According to DFT (PBEsol), B2 ScCu [Pm-3m, cubic] has an electronic DOS in a window of about ±0.2 eV centered on the Fermi energy of 0.676 states/eV per atom, a Fermi velocity averaged over the Fermi surface of 4.881 10⁵ m/s, a VRH shear modulus G of 43.28 GPa, an E<sub>Hill</sub> of 113.2 GPa, an elastic stiffness c11 of 140.4 GPa and an elastic stiffness c12 of 76.39 GPa.
According to r2SCAN meta-GGA, Ta<sub>5</sub>Sn [Cmmm, orthorhombic] has an electronic DOS in a window of about ±0.2 eV centered on the Fermi energy of 0.627 states/eV per atom.